Simulation summary

crystal; symmetry; system; functional; interatomic distance of the Ge-Ge neighbours stretched most by the load at 35.9% strain in shear [Å]
Ge; Fd-3m; ordered alloy with selenium at a site fraction x = 1/16 on the germanium sublattice, electrically neutral F-43m cell of Ge₁₅Se, shear loading along [11-2] on (111), fully relaxed apart from the imposed shear; DFT-r2SCAN; 2.565